Computed values

Q: What does HSE06 give for the (001) surface of Sr4PtZr3O12 (P-1) (ending in 2 O over 2 Zr, from the bulk band edges)?
A: The EA is 2.33 eV.